According to PBEsol (partly with r²SCAN force constants) + T-matrix and Boltzmann transport, Cr at an interstitial site (Cr_i) in cubic boron phosphide (charge state q = 0) (remark: the same calculation in r2SCAN missed its lab check; from a small supercell, whose images affect the defect strongly) has a phonon thermal conductivity at 300 K and a defect density of 1 × 10¹⁷ cm⁻³ of 493 W/m-K, a 300 K lattice thermal conductivity at a defect density of 1E18 cm-3 of 476 W/m-K, a lattice thermal conductivity κ_l (300 K, 1e19 defects/cm³) of 375 W/m-K, a lattice thermal conductivity (LTC) with 1 × 10^20 defects/cm^3 at T = 300 K of 182 W/m-K and a phonon heat conductivity for 1 × 10²¹ defects per cubic centimeter at 300 K of 64.1 W/m-K. According to HSE06 (partly with r²SCAN force constants) + T-matrix and Boltzmann transport, interstitial W in wurtzite AlN (space group P63mc) (neutral, 1e20 defects/cm³) (remark: the same calculation in r2SCAN missed its lab check; from a small supercell, whose images affect the defect strongly) has an in-plane (⊥ c) lattice thermal conductivity at 300 K of 78.7 W/m-K and a lattice contribution to the thermal conductivity in the c direction at 300 K of 86.3 W/m-K. At the HSE06 (partly with r²SCAN force constants) + T-matrix and Boltzmann transport level, a Zr dopant on a C site (Zr_C) in 4H-silicon carbide (4H polytype, C k site, charge state +1, 1 unpaired electron, Zr relaxed off-site, free-carrier scattering neglected, defect concentration 1×10²⁰ cm⁻³) (remark: the same calculation in r2SCAN missed its lab check on dopants that give free carriers; the defect's scattering is probably a little low; leaves out scattering by the defect's spin or reorientation; from a small supercell, whose images affect the defect strongly) shows an in-plane (⊥ c) lattice thermal conductivity at 300 K of 143 W/m-K and a lattice contribution to the thermal conductivity in the c direction at 300 K of 135 W/m-K. At the r²SCAN + T-matrix and Boltzmann transport level, Sb on Ga's site in wurtzite GaN (space group P63mc) (charge +2, no free-carrier scattering, averaged over directions) (remark: this method missed its lab check on dopants that give free carriers; the defect's scattering is probably a little low) shows a phonon thermal conductivity at 300 K and a defect density of 1 × 10¹⁷ cm⁻³ of 240 W/m-K, a 300 K lattice thermal conductivity at a defect density of 1E18 cm-3 of 238 W/m-K, a lattice thermal conductivity κ_l (300 K, 1e19 defects/cm³) of 223 W/m-K, a lattice thermal conductivity (LTC) with 1 × 10^20 defects/cm^3 at T = 300 K of 150 W/m-K and a phonon heat conductivity for 1 × 10²¹ defects per cubic centimeter at 300 K of 63.1 W/m-K. According to r²SCAN + T-matrix and Boltzmann transport, Li at an interstitial site (Li_i) in zinc-blende Ge0.5Si0.5 (ordered structure, +1 charge state, electron-phonon scattering neglected) (remark: this method missed its lab check on dopants that give free carriers; the real, disordered material conducts heat much less well) has a phonon thermal conductivity at 300 K and a defect density of 1 × 10¹⁷ cm⁻³ of 128 W/m-K, a 300 K lattice thermal conductivity at a defect density of 1E18 cm-3 of 127 W/m-K, a lattice thermal conductivity κ_l (300 K, 1e19 defects/cm³) of 125 W/m-K, a lattice thermal conductivity (LTC) with 1 × 10^20 defects/cm^3 at T = 300 K of 107 W/m-K and a phonon heat conductivity for 1 × 10²¹ defects per cubic centimeter at 300 K of 64.7 W/m-K. At the r²SCAN + T-matrix and Boltzmann transport level, Cl on N's site in BN (space group F-43m) (charge +2, no free-carrier scattering, 1e20 defects/cm³) (remark: this method missed its lab check on dopants that give free carriers) shows a κ_lat at 300 K with the defects modeled as pure mass disorder of 490 W/m-K. At the HSE06 (partly with r²SCAN force constants) + T-matrix and Boltzmann transport level, a Ge dopant on a B site (Ge_B) in cubic boron arsenide (defect charge +1, carrier-phonon scattering not included) (remark: the same calculation in r2SCAN missed its lab check on dopants that give free carriers; from a small supercell, whose images affect the defect strongly) shows a phonon thermal conductivity at 300 K and a defect density of 1 × 10¹⁷ cm⁻³ of 1590 W/m-K, a 300 K lattice thermal conductivity at a defect density of 1E18 cm-3 of 1370 W/m-K, a lattice thermal conductivity κ_l (300 K, 1e19 defects/cm³) of 683 W/m-K, a lattice thermal conductivity (LTC) with 1 × 10^20 defects/cm^3 at T = 300 K of 204 W/m-K and a phonon heat conductivity for 1 × 10²¹ defects per cubic centimeter at 300 K of 68.7 W/m-K. At the HSE06 (partly with r²SCAN force constants) + T-matrix and Boltzmann transport level, a Sb dopant on an In site (Sb_In) in InN (indium(III) nitride) (defects of charge +2 at 1×10²⁰ cm⁻³, no scattering by free electrons or holes, mean over crystal directions) (remark: the same calculation in r2SCAN missed its lab check on dopants that give free carriers) shows a κ_lat at 300 K with the defects modeled as pure mass disorder of 131 W/m-K. According to r²SCAN + T-matrix and Boltzmann transport, a Mg dopant on a Be site (Mg_Be) in wurtzite beryllia (space group P63mc) (defects of charge -2 at 1×10²⁰ cm⁻³, no scattering by free electrons or holes, mean over crystal directions) (remark: this method missed its lab check on dopants that give free carriers; the defect's scattering is probably a little low) has a lattice thermal conductivity κ_L at 300 K for a boundary mean free path of 20 nm of 33.4 W/m-K, a lattice thermal conductivity κ_L at 300 K for a boundary mean free path of 100 nm of 56.1 W/m-K and a lattice thermal conductivity κ_L at 300 K for a boundary mean free path of 1000 nm of 72.9 W/m-K. At the HSE06 (partly with r²SCAN force constants) + T-matrix and Boltzmann transport level, Ta on In's site in zinc-blende InP (space group F-43m) (neutral, 2 unpaired electrons) (remark: the same calculation in r2SCAN missed its lab check; leaves out scattering by the defect's spin or reorientation; from a small supercell, whose images affect the defect strongly) shows a phonon thermal conductivity at 300 K and a defect density of 1 × 10¹⁷ cm⁻³ of 71.7 W/m-K, a 300 K lattice thermal conductivity at a defect density of 1E18 cm-3 of 71.1 W/m-K, a lattice thermal conductivity κ_l (300 K, 1e19 defects/cm³) of 66.4 W/m-K, a lattice thermal conductivity (LTC) with 1 × 10^20 defects/cm^3 at T = 300 K of 45.0 W/m-K and a phonon heat conductivity for 1 × 10²¹ defects per cubic centimeter at 300 K of 18.8 W/m-K. At the PBEsol (partly with r²SCAN force constants) + T-matrix and Boltzmann transport level, As on C's site in C (space group Fd-3m) (charge +1, no free-carrier scattering) (remark: the same calculation in r2SCAN missed its lab check on dopants that give free carriers; rough, as it's largely extrapolated to long waves; from a small supercell, whose images affect the defect strongly) shows a phonon heat conductivity for 1 × 10²¹ defects per cubic centimeter at 300 K of 171 W/m-K. According to PBEsol (partly with r²SCAN force constants) + T-matrix and Boltzmann transport, an O dopant on a P site (O_P) in GaP (gallium(III) phosphide) (defects of charge -1 at 1 × 10²⁰ cm⁻³, no scattering by free electrons or holes) (remark: the same calculation in r2SCAN missed its lab check on dopants that give free carriers; the defect's scattering is probably a little low; from a small supercell, whose images affect the defect strongly) has a lattice thermal conductivity at 300 K with defect scattering from force-constant changes only of 37.6 W/m-K. At the r²SCAN + T-matrix and Boltzmann transport level, a Ce dopant on a Mg site (Ce_Mg) in MgO (magnesia) (defects of charge +2 at 1 × 10²⁰ cm⁻³, no scattering by free electrons or holes) (remark: this method missed its lab check on dopants that give free carriers; the defect's scattering is probably a little low) shows a lattice thermal conductivity κ_L at 300 K for a boundary mean free path of 20 nm of 14.8 W/m-K, a lattice thermal conductivity κ_L at 300 K for a boundary mean free path of 100 nm of 21.4 W/m-K and a lattice thermal conductivity κ_L at 300 K for a boundary mean free path of 1000 nm of 27.6 W/m-K. At the PBEsol (partly with r²SCAN force constants) + T-matrix and Boltzmann transport level, a C dopant on an O site (C_O) in alpha-aluminium oxide (q = -2, without phonon-carrier scattering, orientational average) (remark: the same calculation in r2SCAN missed its lab check on dopants that give free carriers; the defect's scattering is probably a little low; the change in the bonds probably reaches beyond the atoms calculated) shows a phonon thermal conductivity at 300 K and a defect density of 1 × 10¹⁷ cm⁻³ of 36.5 W/m-K, a 300 K lattice thermal conductivity at a defect density of 1E18 cm-3 of 36.4 W/m-K, a lattice thermal conductivity κ_l (300 K, 1e19 defects/cm³) of 35.8 W/m-K, a lattice thermal conductivity (LTC) with 1 × 10^20 defects/cm^3 at T = 300 K of 31.5 W/m-K and a phonon heat conductivity for 1 × 10²¹ defects per cubic centimeter at 300 K of 19.9 W/m-K. At the HSE06 (partly with r²SCAN force constants) + T-matrix and Boltzmann transport level, H at an interstitial site (H_i) in corundum-type gallia (defects of charge +1 at 1×10²⁰ cm⁻³, no scattering by free electrons or holes, mean over crystal directions) (remark: the same calculation in r2SCAN missed its lab check on dopants that give free carriers; the defect's scattering is probably a little low) shows a κ_lat at 300 K with defect-induced IFC changes alone (defect mass set to zero) of 13.9 W/m-K. According to r²SCAN + T-matrix and Boltzmann transport, a Be dopant on a Si site (Be_Si) in β-silicon nitride (defects of charge -2 at 1×10²⁰ cm⁻³, no scattering by free electrons or holes, mean over crystal directions) (remark: this method missed its lab check on dopants that give free carriers; the defect's scattering is probably a little low; the change in the bonds probably reaches beyond the atoms calculated; this method makes the pure crystal's conductivity far too high) has a lattice thermal conductivity κ_L at 300 K for a boundary mean free path of 20 nm of 21.8 W/m-K, a lattice thermal conductivity κ_L at 300 K for a boundary mean free path of 100 nm of 51.9 W/m-K and a lattice thermal conductivity κ_L at 300 K for a boundary mean free path of 1000 nm of 108 W/m-K. According to r²SCAN + T-matrix and Boltzmann transport, Se on a lattice site (Se_Si) in Si (silicon) (charge state +1, 1 unpaired electron, free-carrier scattering neglected, defect concentration 1 × 10²⁰ cm⁻³) (remark: this method missed its lab check on dopants that give free carriers; leaves out scattering by the defect's spin or reorientation) has a κ_lat at 300 K with the defects modeled as pure mass disorder of 98.7 W/m-K and a lattice thermal conductivity at 300 K with defect scattering from force-constant changes only of 90.5 W/m-K. At the r²SCAN + T-matrix and Boltzmann transport level, a Hf dopant on a Ga site (Hf_Ga) in ZnInGaO4 (indium gallium zinc oxide) (space group R3m) (ordered structure, charge state +1, phonon-carrier scattering neglected, defect concentration 1×10²⁰ cm⁻³, directionally averaged) (remark: this method missed its lab check on dopants that give free carriers; the real, disordered material conducts heat much less well) shows a κ_lat at 300 K with the defects modeled as pure mass disorder of 21.7 W/m-K. According to r²SCAN + T-matrix and Boltzmann transport, Li at an interstitial site (Li_i) in InAs (indium(III) arsenide) (defect charge +1, carrier-phonon scattering not included) (remark: this method missed its lab check on dopants that give free carriers; the defect's scattering is probably a little low; the host's gap nearly or wholly closes in this functional) has a phonon thermal conductivity at 300 K and a defect density of 1 × 10¹⁷ cm⁻³ of 24.2 W/m-K, a 300 K lattice thermal conductivity at a defect density of 1E18 cm-3 of 24.1 W/m-K, a lattice thermal conductivity κ_l (300 K, 1e19 defects/cm³) of 23.5 W/m-K, a lattice thermal conductivity (LTC) with 1 × 10^20 defects/cm^3 at T = 300 K of 19.8 W/m-K and a phonon heat conductivity for 1 × 10²¹ defects per cubic centimeter at 300 K of 12.0 W/m-K. At the HSE06 (partly with r²SCAN force constants) + T-matrix and Boltzmann transport level, Y on a lattice site (Y_Ge) in Ge (germanium) (1E20 defects/cm3 of charge -1, Y relaxes away from the ideal site, phonon scattering by carriers not included) (remark: the same calculation in r2SCAN missed its lab check on dopants that give free carriers; from a small supercell, whose images affect the defect strongly; rough, as an atom is too loosely held to be harmonic) shows a κ_lat at 300 K with the defects modeled as pure mass disorder of 65.2 W/m-K and a lattice thermal conductivity at 300 K with defect scattering from force-constant changes only of 23.8 W/m-K. According to r²SCAN + T-matrix and Boltzmann transport, Cu at an interstitial site (Cu_i) in zinc-blende aluminium phosphide (space group F-43m) (defects of charge +1 at 1 × 10²⁰ cm⁻³, no scattering by free electrons or holes) (remark: this method missed its lab check on dopants that give free carriers; the defect's scattering is probably a little low) has a κ_lat at 300 K with defect-induced IFC changes alone (defect mass set to zero) of 85.1 W/m-K. At the HSE06 (partly with r²SCAN force constants) + T-matrix and Boltzmann transport level, a C dopant on a Sb site (C_Sb) in AlSb (aluminum antimonide) (defects of charge -1 at 1 × 10²⁰ cm⁻³, no scattering by free electrons or holes) (remark: the same calculation in r2SCAN missed its lab check on dopants that give free carriers; the defect's scattering is probably a little low) shows a lattice thermal conductivity at 300 K with defect scattering from force-constant changes only of 32.9 W/m-K. According to r²SCAN + T-matrix and Boltzmann transport, V_O in baddeleyite-type hafnium dioxide (orientation average for 1×10²⁰ neutral defects per cm³ on 3-coordinated O sites) (remark: this method missed its lab check; the host's anharmonic force constants fit less well than usual; a lower structure may have been missed; this charge state may not be the stable one) has a lattice thermal conductivity κ_L at 300 K for a boundary mean free path of 20 nm of 4.98 W/m-K, a lattice thermal conductivity κ_L at 300 K for a boundary mean free path of 100 nm of 7.49 W/m-K and a lattice thermal conductivity κ_L at 300 K for a boundary mean free path of 1000 nm of 10.3 W/m-K. At the HSE06 (partly with r²SCAN force constants) + T-matrix and Boltzmann transport level, Fe at an interstitial site (Fe_i) in bixbyite indium sesquioxide (defect density 1e20 cm-3, +2 charge state, 4 unpaired spins, electron-phonon scattering not included) (remark: the same calculation in r2SCAN missed its lab check on dopants that give free carriers; the defect's scattering is probably a little low; leaves out scattering by the defect's spin or reorientation; may not be converged in the phonon mesh; rough, as an atom is too loosely held to be harmonic; rough, as it relaxed to another structure than r2SCAN's; that move may be an artifact of one k-point) shows a lattice thermal conductivity κ_L at 300 K for a boundary mean free path of 20 nm of 2.98 W/m-K, a lattice thermal conductivity κ_L at 300 K for a boundary mean free path of 100 nm of 4.02 W/m-K and a lattice thermal conductivity κ_L at 300 K for a boundary mean free path of 1000 nm of 5.54 W/m-K.